At the r2SCAN ΔSCF level, an O atom (bonded to 3 Hf at 2.02 to 2.15 Å; 1.6 Å from the defect's centre; 3.1 Å into the amorphous HfO2 from the electrode's outer plane) at an O vacancy (2.2 Å into the amorphous HfO2 from the electrode's outer plane) in a stack of amorphous HfO2 between Ru(0001) electrodes (remark: atoms' shifts narrowly missed their lab check; one small model of the interface; the stack has a lower, rebuilt form; includes a wider rearrangement of the stack; the shift's zero is unsure by a few tenths of an eV) shows a ΔBE(O 1s) vs. the defect-free a-HfO₂ average at 3–5.5 Å from the metal of 0.02 eV.
According to PBEsol ΔSCF on r2SCAN+rVV10 geometries, an O atom (bonded to C, and to Ti of the surface; O-C 1.22 Å, O-surface Ti 2.14 Å; one of 2 alike) of intact adsorbed tricarbonyl(2,3-dimethylbutadiene)ruthenium on bare TiN(100) surface (adsorbed at an areal density of 0.86/nm²) (remark: not checked against measurements) has a ΔE_B(O 1s) with Φ of the adsorbate-free surface added, referenced to the O site bonded to C in gaseous Ru(2,3-dimethylbutadiene)(CO)₃ of -3.91 eV.
At the r2SCAN ΔSCF level, an O atom (of a hydroxyl; neighbours In at 2.22 Å (which has 6 O), In at 2.24 Å (3 O), Zn at 2.24 Å (5 O); H at 0.967 Å; 0.97 Å from the defect) at interstitial H (charge -1; as a hydroxyl; nearest metals Zn at 2.5 Å, In at 2.5 Å, In at 2.7 Å, Zn at 2.7 Å and Zn at 2.8 Å) in non-crystalline InGaZnO₄ formed by cooling at 270 kelvin per picosecond (remark: a learned potential made the glass; the structure isn't a minimum in HSE06; it may ionize in a larger cell; metals trap two of the electrons, and in HSE06 such forms are almost never as stable as charge +1; includes a lasting rearrangement of the glass; without the cell's charged background, about 0.2 eV higher per unit of positive charge) shows an O 1s core-level binding energy shift relative to the O average in the defect-free film of 1.06 eV.
According to LAK ΔSCF on r2SCAN geometries, an O atom (neighbours Ga at 1.81 Å (which has 4 O), Ga at 2.03 Å (6 O), In at 2.20 Å (5 O)) in amorphous In-Ga mixed oxide with a molar In-to-Ga ratio of 1:5 (melt-quench model no. 1, without defects) (remark: not checked against measurements; a learned potential made the glass) has an O 1s core-level binding energy shift relative to the O average in the defect-free film of -0.19 eV.
At the HSE06 ΔSCF on r2SCAN+rVV10 geometries level, an O atom (in C9H17N2O3Zr; bonded to H and O; accepting an H bond from O, donating an H bond to O) of the adsorbed product of the step O-Zr(C5H5)(NMe2)2* + O3 → O-Zr(C5H5)(NMe2)(NMeCH2-OOOH)* (earlier: ZrCp(NMe2)3 binds at O-H and loses NMe2 as HNMe2) on silanol-terminated SiO₂ (α-cristobalite, (101) face) with 4.9 single ≡Si–OH sites per nm² (adsorbed at an areal density of 0.61/nm²) (remark: not checked against measurements; the product may have lower forms; less sure, as electrons probably drifted into a level that the hole pulls down) shows an O 1s BE shift (reference: O attached to O in O₃ vapor) of -2.50 eV.
According to r2SCAN ΔSCF on HSE06 geometries, an O atom (bonded to 1 Si at 1.61 Å and 2 Hf at 2.11 to 2.26 Å; 0.4 Å into the amorphous SiO2 from the SiO2/HfO2 interface nearest the channel's lower face) in a stack of film of HfO₂ on SiO₂-covered Si(001) (remark: atoms' shifts narrowly missed their lab check; one small model of the interface) has an O 1s XPS chemical shift referenced to the mean line in the interior of the amorphous SiO₂ above the channel of -0.39 eV.
At the r2SCAN ΔSCF on HSE06 geometries level, an O atom (bonded to 2 Si at 1.61 to 1.65 Å with an angle of 140°; 3.2 Å from the defect's centre; 0.5 Å into the amorphous Si4O5N2 from the interface) at interstitial H (charge -1; 0.7 Å into the Si from the interface) in a stack of Si₄O₅N₂ film on the Si(001) substrate (remark: atoms' shifts narrowly missed their lab check; one small model of the interface) shows an E_B(O 1s, with defect) − E_B(O 1s, same atom without defect) of -0.41 eV.
According to HSE06 ΔSCF on HSE06+D3(BJ) geometries, an O atom (bonded to 3 Al at 1.79 to 1.83 Å; 3.0 Å from the defect's centre; 2.3 Å into the amorphous Al2O3 from the interface) at an O dangling bond (backed by one Al) (charge +1; 0.2 Å into the amorphous Al2O3 from the interface) in a stack of amorphous Al2O3 on monolayer MoS2 (remark: atoms' shifts narrowly missed their lab check; one small model of the interface; atoms move off their sites) has an O 1s core-level shift with respect to the mean binding energy in the interior of a-Al₂O₃ without the defect of 1.44 eV.